Formula	Space group	System	Method	Remark	Result
Mg₅ZrTa₂N₈	P1̄, triclinic	-	r2SCAN meta-GGA	-	electronic contribution to the dielectric constant 7.75; frequency of the softest optical mode at the Brillouin-zone center 93 cm-1; maximum zone-center phonon frequency with LO-TO splitting 784 cm-1
BeScAlTiO6	P21/c	-	r2SCAN meta-GGA	-	volume 9.7 Å3/atom
3R-boron nitride	-	(0001) surface plane	r2SCAN meta-GGA	-	surface energy γ 0.06 J/m^2
Ge₃SiS₈	I4̄, tetragonal	-	optB86b-vdW	-	ρ 2.96 g/cc; decomposition energy (negative if stable) 6 meV per atom
In₃Ta₂O₆	P6₃/mcm, hexagonal	-	r²SCAN+rVV10	-	volume 16.0 Å3/atom
Zn3CrN4	Pmn21	-	r2SCAN meta-GGA	-	volume 11.3 Å3/atom
CaMgSn₂S₄	R3̄m, rhombohedral	-	r²SCAN+rVV10	without LO-TO splitting	top zone-centre optical mode 324 cm-1
MgAl₄Te₇	C2, monoclinic	(001) surface plane	r2SCAN meta-GGA	-	surface energy γ 0.40 J/m^2